Compound	Space group	Case	Functional	Result
perovskite Ti3AlC	-	-	HSE03	lowest zone-center optical phonon frequency (negative if imaginary) 221.1 cm⁻¹
BiPO2F6	P-1	on the lattice of SbPO2F6	SevenNet-l3i5+D3(BJ) (machine-learned potential)	lowest zone-center optical phonon frequency (negative if imaginary) 29.80 cm⁻¹
InGaAl2N4	P-42m	-	PBEsol	lowest zone-center optical phonon frequency (negative if imaginary) 152.9 cm⁻¹; average lattice thermal conductivity at 300 K 83.86 W/m-K; κ_lat ⊥ c at 300 K 91.10 W/m-K; c-axis component of the lattice thermal conductivity tensor at 300 K 69.37 W/m-K; average lattice thermal conductivity of the isotopically pure crystal at 300 K 85.55 W/m-K
ZnHfN2	No. 122	-	PBEsol	lowest zone-center optical phonon frequency (negative if imaginary) 130.6 cm⁻¹; average high-frequency dielectric constant 6.929; average lattice thermal conductivity at 300 K 19.36 W/m-K; κ_lat ⊥ c at 300 K 18.74 W/m-K; c-axis component of the lattice thermal conductivity tensor at 300 K 20.59 W/m-K; average lattice thermal conductivity of the isotopically pure crystal at 300 K 20.43 W/m-K